Computed values

wurtzite GaN, Mg incorporated on the Ga sublattice (Mg_Ga), charge 0, spin 1/2, about C1 symmetry, nucleus: Ga with 4 N at 1.94 to 1.95 Å, 4.85 Å from the atom with the most spin
functional: hybrid DFT (HSE06)
remark: may not be the lowest state of this charge; the cell is far too small for this state; the isotropic part lacks core polarization
isotropic ⁶⁹Ga hyperfine coupling a: -26.2 MHz
axial ⁶⁹Ga hyperfine coupling b (A∥ = a + 2b): 0.88 MHz

indium gallium zinc oxide InGaZnO₄ (P2/m), vacant In site (Va_In), Ga and Zn ordered in rows, charge -1, spin 1, on the In site with 6 O at a mean 2.19 Å, about C2h symmetry, nucleus: Ga with 5 O at 1.87 to 2.17 Å, 3.7 Å from the atom with the most spin, mean of 4 alike
functional: DD-PBE0 on HSE06 geometries
remark: this charge is never the stable one; the isotropic part lacks core polarization
isotropic ⁶⁹Ga hyperfine coupling a: -1.45 MHz
axial ⁶⁹Ga hyperfine coupling b (A∥ = a + 2b): 0.20 MHz

β-Ga2O3 (C2/m), Mg on Ga's site, charge +1, spin 1, on the Ga site with 6 O at a mean 2.00 Å, about C1 symmetry, nucleus: Ga with 4 O at 1.81 to 1.92 Å, 1.92 Å from the atom with the most spin
functional: PBEsol on HSE06 geometries
remark: the isotropic part lacks core polarization
isotropic ⁶⁹Ga hyperfine coupling a: -33.6 MHz
axial ⁶⁹Ga hyperfine coupling b (A∥ = a + 2b): 0.80 MHz